Calculated properties

## α-cristobalite SiO2(101) surface with 4.9 single silanol groups/nm², reaction O-H* + SiI4 → O-SiI3* + HI (first ligand exchange), computational cell spanning 1.63 nm^2
r2SCAN+rVV10 results
energy of the slab's highest occupied state with respect to vacuum after reaction and desorption of any gaseous byproduct: -6.88 eV
slab LUMO energy relative to vacuum after the reaction step (any gaseous product removed): -2.82 eV
shift in the cell's dipole toward the vacuum after the step and purge of any gaseous product, referenced to the pre-step surface: 0.20 e Å

## Si(100)-(2×1) with a monolayer of hydrogen (one H on every dimerized Si), reaction Si-H* + Al(OiPr)3 → Si-Al(OiPr)2* + iPrOH (ligand exchange on a hydrogen-ended surface), computational cell spanning 1.18 nm^2
r2SCAN+rVV10 results
remark: its k-points omit Γ, so the gap may be too wide
vacuum-referenced highest occupied level of the unreacted slab: -5.25 eV
lowest unoccupied orbital energy of the unreacted slab on the vacuum scale: -3.56 eV
energy of the slab's highest occupied state with respect to vacuum after reaction and desorption of any gaseous byproduct: -5.05 eV
slab LUMO energy relative to vacuum after the reaction step (any gaseous product removed): -3.35 eV